| Compound | Case | Theory | Remark | Quadrupole coupling C_Q of ⁶⁷Zn [MHz] |
|---|---|---|---|---|
| amorphous InGaZnO4 of low density (5.53 g/cm³) | Zn atom (bonded to 4 O at 1.90 to 2.07 Å), defect-free, quenched sample 6 | r²SCAN with semicore states | such values missed their lab check; a learned potential made the glass | -27.3 |